Simulation summary

HSE06-D3(BJ)//r²SCAN+rVV10 run on amorphous HfO2 with 6.7 OH per nm², reaction O-H* + Hf(NEtMe)4 → O-Hf(NEtMe)3* + HNEtMe (Hf(NEtMe)4 = tetrakis(ethylmethylamido)hafnium) at a full inhibitor layer of (dimethylamino)trimethylsilane (bound by SiMe3(NMe2) + H* → SiC3H9* + C2H7N; 2.5 per nm²), less one molecule per cell,, 1.19 nm² cell (remark: not checked against measurements; one patch of a glass that a learned potential made; the top may be a constrained point on the way into the layer) finished: transition-state energy (relative to the separated reactants) = -0.74 eV, shift of the transition-state energy by the inhibitor (inhibited less uninhibited surface, each at its best site) = 1.45 eV
HSE06-D3(BJ)//r²SCAN+rVV10 run on amorphous SiO2 with 4.1 OH/nm², reaction O-[C3H9Si]* + MoCp2H2 → O-MoH(C5H5)2* + [C3H9Si]H (MoCp2H2 = bis(cyclopentadienyl)dihydridomolybdenum) at a full inhibitor layer of (dimethylamino)trimethylsilane (bound by SiMe3(NMe2) + H* → SiC3H9* + C2H7N; 2.8 per nm²), surface cell area 1.45 nm² (remark: not checked against measurements; a spectator ligand has slipped on or left its metal; one patch of a glass that a learned potential made; the slab has a lower form) finished: transition-state energy (relative to the separated reactants) = 3.22 eV, activation barrier (from the adsorbed state) = 3.86 eV
rev-vdW-DF2//r²SCAN+rVV10 run on amorphous Si3N4 surface with 4.3 NH2 nm⁻² and 4.3 NH nm⁻², reaction N-H* + MoCl5 → N-MoCl4* + HCl at a full inhibitor layer of octylphosphonic acid (bound by OctPO3H2 + NH2* → PC8H18O3* + NH3; 4.3 per nm²), less one molecule per cell,, surface cell area 1.16 nm² (remark: not checked against measurements; a higher saddle may lie on the way; from a constrained structure, not a true saddle; its edge-sharing tetrahedra may be unusually reactive; one patch of a glass that a learned potential made; the reference layer relaxed to a lower form; the slab has a lower form) finished: transition-state energy (relative to the separated reactants) = 3.05 eV, activation barrier (from the adsorbed state) = 3.51 eV, shift of the transition-state energy by the inhibitor (inhibited less uninhibited surface, each at its best site) = 3.89 eV
r²SCAN+rVV10 run on clean (0001) surface of ruthenium, reaction Ru(tmm)(CO)3 → C7H5O3Ru* + H* (by C-H scission; Ru(tmm)(CO)3 = tricarbonyl(trimethylenemethane)ruthenium) at a full inhibitor layer of hexanethiol (bound by HexSH → C6H13S* + ½ H2; 5.7 per nm²), surface cell area 1.57 nm² (remark: not checked against measurements; from a constrained structure, not a true saddle; the inhibitors move aside, over an unknown barrier) finished: transition-state energy (relative to the separated reactants) = 3.37 eV, activation barrier (from the adsorbed state) = 3.69 eV, shift of the transition-state energy by the inhibitor (inhibited less uninhibited surface, each at its best site) = 7.00 eV
rev-vdW-DF2//r²SCAN+rVV10 run on clean (110) surface of molybdenum, reaction Mo(NtBu)2(NMe2)2 → Mo(NtBu)(NMe2)2* + NtBu* (Mo(NtBu)2(NMe2)2 = bis(tert-butylimido)bis(dimethylamido)molybdenum) at a full inhibitor layer of 3-hexyne (bound by hexyne → C6H9* + ½ H2; 3.3 per nm²), surface cell area 1.54 nm² (remark: not checked against measurements; from a constrained structure, not a true saddle; its electronic state is in doubt) finished: transition-state energy (relative to the separated reactants) = 5.76 eV, activation barrier (from the adsorbed state) = 6.41 eV, shift of the transition-state energy by the inhibitor (inhibited less uninhibited surface, each at its best site) = 9.97 eV
optB88-vdW//r²SCAN+rVV10 run on amorphous Al2O3 with 7.2 OH/nm², reaction [C6H6N]* + Ru(tmm)(CO)3 → [C6H6N]Ru(tmm)(CO)2* + CO (Ru(tmm)(CO)3 = tricarbonyl(trimethylenemethane)ruthenium) at a full inhibitor layer of aniline (bound by aniline + OH* → C6H6N* + H2O; 4.5 per nm²), less one molecule per cell,, surface cell area 1.11 nm² (remark: not checked against measurements; an unconfirmed saddle; one patch of a glass that a learned potential made; the slab has a lower form) finished: transition-state energy (relative to the separated reactants) = 0.97 eV, activation barrier (from the adsorbed state) = 1.64 eV
r²SCAN+rVV10 run on clean (110) surface of tungsten, reaction HfCp(NMe2)3 → Hf(NMe2)3* + C5H5* (HfCp(NMe2)3 = (cyclopentadienyl)tris(dimethylamido)hafnium), surface cell area 1.13 nm² (remark: this method missed its lab check on barriers; a higher saddle may lie on the way; crowded by its periodic images; the saddle may be that of another motion) finished: transition-state energy (relative to the separated reactants) = -2.76 eV